Calculated properties

reaction of H3O⁺(aq) with the SiGe model cluster GeH(SiH3)(OH)-SiH3 that hydrolyzes the Ge–Si bond, with 3 extra water molecules treated explicitly, 1 mol L⁻¹ etchant, direct pathway involving no adduct; LC-ωPBE-D3(BJ)/SMD//B3LYP-D4 (remark: this method missed its lab check; a structure keeps a stray imaginary mode; probably too high, as the hydronium must stay beside the bond); G(TS) − G(separated reactants) at 25 °C for forming Ge-O, breaking Ge-Si and transferring H: 194.6 kJ mol⁻¹
the aqueous oxidation of the Ge-Ge bond of Ge(SiH3)2(OH)-GeH3 (a cluster model of SiGe) by H2O2, 3 further explicit waters, etchant at 1 mol/L, one-step oxidation; PBE0-D3(BJ)/SMD//B3LYP-D4 (remark: this method missed its lab check); GTS − G_reactants (separated reactants) for making 2 Ge-O bonds and breaking Ge-Ge and O-O, at 25 °C: 138.1 kJ mol⁻¹
aqueous Ti–O hydrolysis (cluster: Ti(OH)3-OTi(OH)3, model for: TiO2, reagent: H2O, assisting species: NH3), 3 extra explicit H2O, [etchant] = 1 M, hydrolysis pathway; LC-ωPBE-D3(BJ)/SMD//B3LYP-D4 (remark: this method missed its lab check; includes the metal's uptake of water; the metal may hold too few waters; forms with a further bridge, which can be much lower, were left out); free energy barrier to Ti–O bond breaking measured from the isolated reactants at 25 °C: 26.8 kJ mol⁻¹
splitting of the Ge-Ge bond by HF under aqueous conditions in the GeH2(GeH3)-GeH3 cluster representing germanium, with 4 extra water molecules treated explicitly, 1 mol L⁻¹ etchant, direct pathway involving no adduct; PBE0-D3(BJ)/SMD//B3LYP-D4 (remark: this method missed its lab check; a structure keeps a stray imaginary mode); ΔG‡ relative to separated reactants (Ge-F forming, Ge-Ge breaking, 4 H transfers, 25 °C): 158.8 kJ mol⁻¹
Hf–N hydrolysis step in wet etching of surface-oxidized hafnium nitride by aqueous acid (H3O⁺ on the Hf(OH)3-NHHf(OH)3 cluster), 3 extra explicit H2O, [etchant] = 1 M, hydrolysis pathway; ωB97M-V/C-PCM//B3LYP-D4 (remark: this method missed its lab check; the vibrations don't confirm a saddle; includes the metal's uptake of water; the metal may hold too few waters; forms with a further bridge, which can be much lower, were left out); free energy barrier to Hf–N bond breaking measured from the isolated reactants at 25 °C: -169.6 kJ mol⁻¹
the aqueous cleavage of the W-O bond of WO2(OH)-OWO2OH (a cluster model of WO3) by OH⁻, 3 further explicit waters, etchant at 1 mol/L, hydrolysis; r2SCAN-D4/SMD//B3LYP-D4 (remark: this method missed its lab check; the vibrations don't confirm a saddle; includes the metal's uptake of water; the metal may hold too few waters; forms with a further bridge, which can be much lower, were left out); free energy barrier to W–O bond breaking measured from the isolated reactants at 25 °C: -87.9 kJ mol⁻¹
the aqueous oxidation of the Si-H bond of Si-H on the dimer of a nine-atom cage cut from Si(100) and capped with H (a cluster model of silicon) by peracetic acid, 3 further explicit waters, etchant at 1 mol/L, one-step oxidation; ωB97M-V/SMD//B3LYP-D4 (remark: this method missed its lab check); ΔGTS relative to separated reactants, Si-O formation, H-O formation, Si-H scission, O-O scission and H transfer, 25 °C: 135.5 kJ mol⁻¹
the aqueous cleavage of the Sn-O bond of Sn(OH)-OSnOH (a cluster model of SnO) by acid hydrolysis with H3O⁺, 3 further explicit waters, etchant at 1 mol/L, hydrolysis; LC-ωPBE-D3(BJ)/SMD//B3LYP-D4 (remark: this method missed its lab check; no saddle was found, so a constrained structure stands in for it; includes the metal's uptake of water; the metal may hold too few waters; forms with a further bridge, which can be much lower, were left out); Gibbs energy of the transition state relative to the separated reactants (Sn-O forms and Sn-O breaks, 25 °C): -71.3 kJ/mol